Calculated properties

one C atom on free-standing monolayer h-BN with a four-atom hole (one N and its three neighbours) whose 6 rim atoms each carry one H, in the landing configuration / HSE06-D3(BJ) on r2SCAN+rVV10 geometries (remark: bonds of the sheet break open) / calculated gap between the filled and empty levels at Γ (in a periodic sheet of 74 atoms): 3.21 eV